Compound & Space group & Theory & Formation energy per atom [eV atom⁻¹] \\
\hline
hexagonal Zr2VC & P63/mmc, no. 194 & DFT (PBEsol) & -0.20 \\